BGa4P5 [No. 160] / DFT (PBEsol) / calculated E_gap 0.7 eV
W2TaMo3 [P4mm] / PET-OMat-S (machine-learned potential) / Voigt–Reuss–Hill shear modulus 111.6 GPa / polycrystalline Young's modulus (Hill) 292.4 GPa / elastic constant C11 439.1 GPa / elastic constant C12 166.1 GPa / elastic constant C13 167.1 GPa / elastic constant C33 431.4 GPa
CrFeMn2Zr2 [No. 12] / DFT (PBEsol) (remark: doubtful) / near-Fermi-level density of states (DOS, window half-width ≈ 0.2 eV) 0.914 states/eV per atom / spin polarisation in the vicinity of the Fermi level 12.25 % / maximum spin magnetic moment on a single atom 1.242 Bohr magnetons
Se6Sn2Zr [No. 12] / DFT-LDA (remark: doubtful: it includes the strain energy of another functional's geometry) / formation energy per atom -0.6 eV per atom
wurtzite zinc monosulfide [No. 186], +4.5% shear strain between [0001] and [11-20] / DFT (PBEsol) / strain energy per atom 3.453 meV atom⁻¹ / tangential stress 1.276 GPa
CdCN2 (cadmium carbodiimide) [No. 166], +2.4% shear strain between [11-20] and [1-100] / DFT (r2SCAN) / avg. NN distance r_NN 1.511 Å / shortest bond length from N to its first coordination sphere 1.228 Å / maximum distance from N to its first-shell neighbors 1.228 Å
CN2Ta5V [No. 156] / DFT (r2SCAN) / mass per unit volume 14.07 g cm⁻³ / avg. NN distance r_NN 2.144 Å / cell length a 3.068 Å / c lattice constant 14.42 Å / average nearest-neighbor distance at the 3-coordinate V site 2.055 Å
BaPbS2 [No. 6] / GLLB-SC / m_e* 0.35 m₀
S2Sb2Te [No. 166], -1.5% biaxial strain in the (0001) plane / r²SCAN+D4 / strain energy per atom 3.734 meV atom⁻¹ / average in-plane normal stress (+ tensile, − compressive) -1.506 GPa
double perovskite strontium aluminum tantalate [No. 225] / DD-RSH-CAM / calculated E_gap 6.4 eV
Ga2GeSe [No. 122] / DFT (r2SCAN) / mean atomic volume 24 A^3/atom
Cu4Zn5 [No. 139], at 4 GPa / DFT (r2SCAN) / cell length a 8.045 Å / c lattice constant 3.410 Å / mass per unit volume 8.744 g cm⁻³ / avg. NN distance r_NN 2.530 Å / shortest bond length from Cu to its first coordination sphere 2.527 Å / maximum distance from Cu to its first-shell neighbors 2.687 Å
As3GaIn4Sb2 [No. 160] / DFT (r2SCAN) / mean atomic volume 30 A^3/atom
Re3C [P-6m2] / DFT (r2SCAN) / cell length a 2.829 Å / c lattice constant 7.122 Å / mass per unit volume 19.20 g cm⁻³ / avg. NN distance r_NN 2.288 Å / average distance d_avg from C to the 6 nearest atoms 2.146 Å
graphite (carbon) [No. 194], +2% uniaxial strain along [1-100] / rVV10 / calculated E_gap 0.0 eV [lab value: unstrained C (graphite, P63/mmc): band gap 0.0 eV (0 K)]
Au2AgCu [Immm] / DFT (PBEsol) (remark: without LO-TO splitting) / maximum zone-center phonon frequency (no LO-TO splitting) 186 1/cm
Au3Ni2In [P-6m2] / DFT (r2SCAN) / bulk modulus B_0 144 GPa
Pb2LaS3 [P-3m1] / DFT (PBEsol) / near-Fermi-level density of states (DOS, window half-width ≈ 0.2 eV) 0.613 states/eV per atom / elastic constant C11 61.49 GPa / elastic constant C12 52.06 GPa / elastic constant C13 42.28 GPa / elastic constant C33 49.08 GPa / elastic constant C44 25.10 GPa
CCs4N4Si [No. 12] / DFT (PBEsol) / mean atomic volume 26 A^3/atom
Cl6In2LaRb [No. 146], +1.6% biaxial strain in the (10-10) plane / hybrid DFT (HSE06) / calculated E_gap 4.4 eV
HfNbPd [No. 129] / optB88-vdW / near-Fermi-level density of states (DOS, window half-width ≈ 0.2 eV) 0.767 states/eV per atom
anhydrite II (anhydrous calcium sulfate), +0.8% uniaxial strain along [100] / LC-ωPBE / calculated E_gap 13.9 eV
Al2GaP3 [No. 156], -1.2% biaxial strain in the (0001) plane / DFT-LDA / calculated E_gap 1.3 eV
Hg6S2Se5Zn [No. 160], on the lattice of Cd6ZnS2Se5 / PBE0 / calculated E_gap 0.7 eV